{"formula": "CsHI2", "sg": "I4/mcm, No. 140", "xc": "PBEsol", "low-frequency dielectric constant": 7}